Crystal & Space group & System & Method & Remark & Energy of formation [eV] \\
\hline
Sc5InN6 & Pmmm & neutral N interstitial, 48-atom cell, from the pure elements & LDA & doubtful: it includes the strain energy of another functional's geometry & 2.55 \\